{"compound": "hydrogen-passivated germanium (001) 2×1 surface at +1.5% strain parallel to the surface", "system": "reaction H* + H* → H2(g) (recombinative desorption) at neighbouring atoms of two dimers in one row (Ge-H and Ge-H), slab model with a 2.64 nm² lateral cell", "method": "r2SCAN+rVV10", "remark": "this method missed its lab check on barriers", "activation barrier [eV]": 1.69, "activation energy of the reverse reaction starting from the adsorbed products [eV]": 0.11}
{"compound": "rearranged form of α-cristobalite SiO2(101) with NH2", "system": "recoil ejection of NH2 from the surface, COM kick to NH2 along the outward normal, 1 N-Si bond to slab, group's N at depth 0.89 Å from topmost atom, A_cell = 1.63 nm², T = 0 K", "method": "r2SCAN", "remark": "not checked against measurements", "ΔE for removal of neutral NH2 to infinity (all atoms frozen) [eV]": 5.19}
{"compound": "reaction Co(tmeda)Cl2* → Co(tmeda)Cl* + Cl* on Co/Si-terminated CoSi(100)", "system": "tmeda: tetramethylethylenediamine", "method": "RPBE//rev-vdW-DF2", "remark": "this method puts whole depositions too far uphill", "reaction energy with each species adsorbed separately [eV]": 0.07}
{"compound": "low-density a-InGaZnO4 model with ρ = 5.53 g·cm⁻³", "system": "Zn atom (neighbours O at 1.98, 2.03 and 2.09 Å; H at 1.71 Å; nearest metal Zn at 3.02 Å; 1.71 Å from the defect) at an O vacancy holding one H (charge -1; as H on metal; the missing O was bonded to 1 In, 1 Ga and 1 Zn; nearest metals Zn at 1.8 Å, In at 2.4 Å, Ga at 2.8 Å, In at 2.9 Å and Zn at 3.0 Å)", "method": "r2SCAN", "remark": "not checked against measurements; a learned potential made the glass; metals trap two of the electrons, and in HSE06 such forms are almost never as stable as charge +1; includes a lasting rearrangement of the glass; without the cell's charged background, about 0.2 eV higher per unit of positive charge; with the core hole its sign may differ", "initial-state chemical shift of the Zn 1s binding energy from its mean in the defect-free film [eV]": 0.74, "initial-state zinc 1s core-electron binding energy minus that of the same atom without the defect [eV]": 0.46}
{"compound": "indium", "space_group": "No. 139", "system": "body-centred tetragonal structure, in tension along [001], other stresses relaxed", "method": "r2SCAN", "remark": "in r2SCAN the structure is unstable, or nearly so, even before it's strained", "ΔV/V_0 at 15% tensile strain [%]": 4.7, "ΔV/V_0 at 17.5% tensile strain [%]": 5.9, "ΔV/V_0 at 20% tensile strain [%]": 7.3, "ΔV/V_0 at 22.5% tensile strain [%]": 8.8, "ΔV/V_0 at 25% tensile strain [%]": 10.4, "ΔV/V_0 at 27.5% tensile strain [%]": 12.2}
{"compound": "bixbyite In2O3", "space_group": "Ia-3", "system": "Mo on In's site, on the In site with 6 O neighbours at a mean 2.19 Å, net spin 0 μB at charge +3 and 1 μB at charge +2", "method": "HISS", "remark": "such barriers missed their lab check, and real ones can be far lower", "classical thermal barrier for electron capture from the 1D configuration-coordinate model, starting charge state +3 [eV]": 0.11, "ΔE_b for e⁻ capture (Marcus), initial charge state +3 [eV]": 0.13}
{"compound": "gaseous GeS2", "system": "name: germanium disulfide", "method": "ωB97M-V//ωB97X-D3(BJ)", "ΔE for cation relaxation from the neutral equilibrium structure [eV]": -0.02, "ΔE for anion relaxation from the neutral equilibrium structure [eV]": -1.39}
{"compound": "m-hafnium oxide", "system": "H_i–H_i, net magnetization 1 μB (q = -1), 0 μB (q = -2), metastable geometry for q = -2", "method": "r2SCAN", "remark": "one charge is never the lowest (negative U); the pair isn't bound at some charges; one vibration describes it poorly; the carrier changes its orbital on the way; such barriers missed their lab check, and real ones can be far lower", "ΔE_b for e⁻ capture (Marcus), initial charge state -1 [eV]": 0.05}
{"compound": "amorphous Ga2O3", "system": "Ga atom (with a share of the trapped electrons; neighbours O at 1.96, 1.98, 2.01 and 2.16 Å; nearest metal Ga at 2.49 Å; 2.76 Å from the defect) at interstitial H (charge -1; as a hydroxyl; nearest metals Ga at 2.6 Å, Ga at 2.6 Å, Ga at 2.8 Å, Ga at 2.8 Å and Ga at 2.9 Å)", "method": "HSE06 on r2SCAN geometries", "remark": "such values missed their lab check; a learned potential made the glass; metals trap two of the electrons, and in HSE06 such forms are almost never as stable as charge +1", "⁷¹Ga QCC (C_Q) [MHz]": -12.8, "electric field gradient asymmetry parameter": 0.41}
{"compound": "freestanding (100)-oriented nonpolar Pbcn ZrO2 thin film with a thickness of 6 cation layers", "system": "reference cell for hkl: 5.0 × 5.6 × 5.2 Å, adsorbate loading per face: 1 H2O per 29 Å²", "method": "HSE06 on r2SCAN+rVV10 geometries", "remark": "not checked against measurements; the Pbcn crystal isn't quite a minimum; sensitive to the arrangement of H; the k-mesh can miss a band edge", "ionisation potential averaged over the two faces [eV]": 7.70, "electron affinity E_vac − E_C (avg. of both sides) [eV]": 2.08, "computed bandgap (counting any surface states) [eV]": 5.6}
{"compound": "aqueous Ge(SiH3)(OH)2-SiH3 + F⁻ reaction (Ge–Si cleavage, SiGe cluster model)", "system": "no further explicit waters, etchant at 1 mol/L, associative path", "method": "DLPNO-CCSD(T)/CBS//B3LYP-D4 plus ωB97M-V/SMD solvation", "remark": "this method missed its lab check; the change with temperature is unreliable; with so few waters the separated reactants lie too high, so the etchant seems too reactive; ωB97M-V's barriers for Ge and SiGe are far above those from measured etch rates", "log10 of the pseudo-first-order Eyring rate constant per bond in s⁻¹ at 80 °C and 1 mol/L etchant": 1.4}
{"compound": "short-circuited capacitor of tetragonal P42/nmc HfO2(100) with Si-terminated CoSi2(001) electrodes", "system": "8 cation planes thick, clamped to the polar phase's lattice, pseudocubic indices, fourfold axis in the plane along the polar phase's long axis, fluorite-type CoSi2 strained to fit the film, abrupt single-domain model", "method": "LDA on r2SCAN+rVV10 geometries", "remark": "not checked against measurements; the electrode is strained by up to 5.6%; the film's middle turned polar", "magnitude of the out-of-plane electric field in the film [MV/cm]": 0.0}
{"compound": "gas-phase dissociation GaMe2(CH2Ph) → GaMe(CH2Ph) + CH3", "method": "r2SCAN-D4//ωB97X-D3(BJ)", "remark": "not checked against measurements", "ΔE_diss(0 K) [eV]": 2.92}
{"compound": "surface reaction cyclo[CH2CH2CH2CH2CHCH](ads) → cyclo[CH2CH2CH2CHCHCH](ads) + H(ads) on tetragonal WSi2(112) (Si termination)", "method": "optB88-vdW//rev-vdW-DF2", "remark": "not checked against measurements", "reaction energy with each species adsorbed separately [eV]": -0.19}
{"compound": "otherwise clean GaN(10-10)", "system": "reaction C2H5* → H* + C2H4(g) (β-hydride elimination; the group's β H atom goes to a surface Ga atom that is two bonds from its site) at two bonded surface atoms (Ga-C2H5 and N-H), 1.32 nm² cell", "method": "rev-vdW-DF2//r2SCAN+rVV10", "remark": "not checked against measurements", "activation barrier [eV]": 1.42, "activation energy of the reverse reaction starting from the adsorbed products [eV]": 0.12, "energetic span δE, max(E_j − E_i) with state j after state i, desorption included [eV]": 2.07}
{"compound": "anatase titanium dioxide", "system": "Fe_Ti defect, charge-state-specific ground-state geometry", "method": "r2SCAN", "remark": "the supercell may bias an open shell's anisotropy; not checked against measurements", "lowest principal elastic dipole moment at charge -1 and E_F = E_v (positive sign: defect expands the lattice) [eV]": 0.6, "elastic dipole tensor, middle principal component, q = -1, E_F at VBM, positive if the defect expands the lattice [eV]": 3.1, "P_max(q = -1, E_F = E_VBM), largest eigenvalue of the elastic dipole tensor (positive = expansion) [eV]": 3.1}